{"formula": "Al₂Cr₃Ge", "sg": "P-3m1, No. 164", "xc": "DFT-r2SCAN", "ΔE_f [eV atom⁻¹]": -0.1}
{"formula": "Be₂GeLa₂Si (11-24) surface", "sg": "P-6m2, No. 187", "xc": "DFT-r2SCAN", "work function [eV]": 3.2}
{"formula": "Au₂Co₂Se₅", "sg": "C2/m, No. 12", "xc": "r2SCAN+rVV10", "net spin moment [μB/atom]": 0.0}
{"formula": "BaFeZnP2", "sg": "P4/nmm", "xc": "DFT-r2SCAN", "rigidity modulus [GPa]": 40, "Young's modulus E [GPa]": 99}
{"formula": "O₂Ti", "sg": "I-42d, No. 122", "xc": "DFT-r2SCAN", "electronic contribution to the dielectric constant": 4.03, "min ω_opt(Γ) [cm^-1]": 16, "maximum phonon frequency ω_max at Γ (with NAC) [cm^-1]": 987, "measured": "O2Ti (rutile, P42/mnm): electronic permittivity 7"}
{"formula": "In₁₄Mg₄Sb₁₇", "sg": "P3m1, No. 156", "xc": "r2SCAN+rVV10", "ΔE_f [eV atom⁻¹]": -0.2}
{"formula": "GeMgP₄Sr₃", "sg": "P2₁2₁2₁, No. 19", "xc": "DFT-r2SCAN", "density [g/cm³]": 3.52, "ΔE vs. competing phases [meV atom⁻¹]": 69, "E_coh [eV atom⁻¹]": 3.73}
{"formula": "B₆Sb", "sg": "P-3m1, No. 164", "xc": "r2SCAN+rVV10", "atomic volume [Å3/atom]": 11}